Simulation summary

* tetragonal TlGdCu$_{2}$F$_{8}$ [I422]: r2SCAN meta-GGA atomic volume 14.7 Å³ per atom
* orthorhombic La$_{2}$RhS [Cmcm]: r²SCAN+rVV10 atomic volume 24.7 Å³ per atom